4H-SiC (P63mc), Mg on Si's site next to interstitial O, 4H polytype, charge +1, spin 1/2, on the quasi-cubic site of Si, about C1 symmetry, nucleus: Si with 4 C at 1.86 to 1.88 Å, 1.86 Å from the atom with the most spin, the higher in isotropic coupling's size of 2 such by PBEsol on HSE06 geometries (remark: the isotropic part lacks core polarization) -> isotropic hyperfine constant a(²⁹Si) 16.3 MHz, silicon-29 dipolar hyperfine coupling constant (A∥ − A_iso)/2 0.43 MHz